| crystal | space group | system | theory | remark | result |
|---|---|---|---|---|---|
| SrMgAu₂Sn₂ | P3̄m1 | - | r2SCAN | - | electronic density of states near the Fermi level (within about 0.2 eV) 0.331 states/eV per atom |
| SrScZn₂Ga₂ | P3̄m1 | in the unit cell of SrYZn₂Ga₂ | LDA+U+SOC | - | electronic density of states near the Fermi level (within about 0.2 eV) 0.442 states/eV per atom |
| NiAs-type scandium monotelluride | - | under uniaxial strain of -1.5% in the [112̄0] direction | LDA | without LO-TO splitting | highest optical phonon frequency at Γ 240 cm-1 |
| CaAg₂Ge₂ | I4/mmm | under uniaxial strain of +1% in the [110] direction | r2SCAN | - | minimum optical phonon frequency ω_min at the Γ point (imaginary modes negative) 62.01 cm-1 |